Calculated properties

Fe4SiTi3 (Im-3m) was studied in MACE-MPA-0 (machine-learned potential), where its lowest optical-branch frequency at the BZ center (negative for an imaginary mode) equals 194.8 cm^-1.
Within rVV10, AgF6S16Sb (C2/c) (pressure: 0.5 GPa) is found to have a lowest optical-branch frequency at the BZ center (negative for an imaginary mode) of 24.45 cm^-1.
Within PBEsol, Au3Mn2 (I4/mmm) is found to have a lowest optical-branch frequency at the BZ center (negative for an imaginary mode) of 72.56 cm^-1.
V7Ru (Im-3m) was studied in MACE-MPA-0 (machine-learned potential), where its lowest optical-branch frequency at the BZ center (negative for an imaginary mode) equals 166.8 cm^-1.
AgFePt2 (P4/mmm) was studied in PBEsol, where its lowest optical-branch frequency at the BZ center (negative for an imaginary mode) equals 79.25 cm^-1.
Within PBEsol, CoNiPtTa (F-43m) is found to have a lowest optical-branch frequency at the BZ center (negative for an imaginary mode) of 127.3 cm^-1.
Ta2Mo9 (C2/m) was studied in PET-OMat-S (machine-learned potential), where its lowest optical-branch frequency at the BZ center (negative for an imaginary mode) equals 105.0 cm^-1.
Within LDA, CS2 (P42/mnm) ((001) in-plane biaxial strain of +1.5%) is found to have a lowest optical-branch frequency at the BZ center (negative for an imaginary mode) of 40.06 cm^-1.
S2Tl2Zn (Ibam) was studied in PET-OMAD-S (machine-learned potential), where its lowest optical-branch frequency at the BZ center (negative for an imaginary mode) equals 31.83 cm^-1.
Hg2CdSTe2 (I-4m2) was studied in vdW-DF2, where its lowest optical-branch frequency at the BZ center (negative for an imaginary mode) equals 14.11 cm^-1.
Within PET-MAD-S 1.6 (machine-learned potential), CdPb4Se5 (R-3m) is found to have a lowest optical-branch frequency at the BZ center (negative for an imaginary mode) of 30.10 cm^-1.
Within MEAM (force field), CuZr (Pm-3m) (+4.5% uniaxial strain along [111], other dimensions held) is found to have a lowest optical-branch frequency at the BZ center (negative for an imaginary mode) of 148.5 cm^-1.
Within PET-OMat-S (machine-learned potential), AgAuCoPdSn4 (Cm) is found to have a lowest optical-branch frequency at the BZ center (negative for an imaginary mode) of 53.38 cm^-1.
Within PET-OMat-S (machine-learned potential), TiCu6Al (Pmm2) is found to have a lowest optical-branch frequency at the BZ center (negative for an imaginary mode) of 95.58 cm^-1.
CuFeNi6 (P4/mmm) was studied in PBEsol, where its lowest optical-branch frequency at the BZ center (negative for an imaginary mode) equals 156.8 cm^-1.
Al4CuGe2La (R-3m) was studied in MACE-MPA-0 (machine-learned potential), where its lowest optical-branch frequency at the BZ center (negative for an imaginary mode) equals 63.80 cm^-1.